tetragonal MgAgGa2 (P4/mmm); DFT-r2SCAN; nearest neighbours (Ga–Ga): 2.87 Å; nearest neighbours (Mg–Ag): 2.87 Å
rhombohedral Ca4AuBi2 (R-3m); r²SCAN+rVV10; nearest neighbours (Ca–Au): 3.17 Å; nearest neighbours (Ca–Bi): 3.18 Å
monoclinic Sr2InWO6 (P21/c); r²SCAN+U; nearest neighbours (W–O): 1.92 Å; nearest neighbours (In–O): 2.13 Å; nearest neighbours (Sr–O): 2.49 Å
In3HfI7 (Cm); r²SCAN+rVV10; nearest neighbours (Hf–I): 2.83 Å; nearest neighbours (In–I): 3.10 Å
monoclinic Fe2Pd2Pt5 (C2/m); DFT-r2SCAN; nearest neighbours (Fe–Pt): 2.67 Å; nearest neighbours (Pd–Pd): 2.72 Å; nearest neighbours (Pd–Pt): 2.73 Å
tetragonal Ba2Cu3AgSb4 (P-4m2); r²SCAN+rVV10; nearest neighbours (Cu–Sb): 2.62 Å; nearest neighbours (Ag–Sb): 2.78 Å; nearest neighbours (Ba–Cu): 3.54 Å
C14H10O8 (C2/c); r²SCAN+rVV10; nearest neighbours (H–O): 0.99 Å; nearest neighbours (C–H): 1.09 Å; nearest neighbours (C–O): 1.23 Å; nearest neighbours (C–C): 1.36 Å
orthorhombic BaSrLaNbO6 (P222); DFT-r2SCAN; nearest neighbours (Nb–O): 1.99 Å; nearest neighbours (La–O): 2.36 Å; nearest neighbours (Sr–O): 2.50 Å; nearest neighbours (Ba–O): 2.70 Å
tetragonal Rh2In2Sn (P4/mbm); DFT-r2SCAN; nearest neighbours (Rh–Sn): 2.67 Å; nearest neighbours (Rh–In): 2.73 Å
monoclinic RuSe2 (C2/m); r²SCAN+rVV10; nearest neighbours (Ru–Se): 2.37 Å
monoclinic Bi3(Se2O5)(SeO3)3F (P21); DFT-r2SCAN; nearest neighbours (Se–O): 1.66 Å; nearest neighbours (Bi–F): 2.14 Å; nearest neighbours (Bi–O): 2.26 Å
tetragonal ZrPtCu (I4mm); DFT-r2SCAN; nearest neighbours (Zr–Cu): 2.73 Å; nearest neighbours (Pt–Cu): 2.78 Å
monoclinic K2NpSbSe4 (P2/m); r²SCAN+rVV10; nearest neighbours (Sb–Se): 2.90 Å; nearest neighbours (Np–Se): 2.94 Å; nearest neighbours (K–Se): 3.27 Å
rhombohedral AgZr3S6 (R-3); DFT-r2SCAN; nearest neighbours (Zr–S): 2.57 Å; nearest neighbours (Ag–S): 2.72 Å
cubic Cs4RbU3O12 (Im-3m); DFT-r2SCAN; nearest neighbours (U–O): 1.86 Å; nearest neighbours (Rb–O): 2.67 Å; nearest neighbours (Cs–O): 3.20 Å
monoclinic Sc6GaAl3 (P21/m); DFT-r2SCAN; nearest neighbours (Sc–Ga): 2.77 Å; nearest neighbours (Sc–Al): 2.84 Å; nearest neighbours (Sc–Sc): 3.01 Å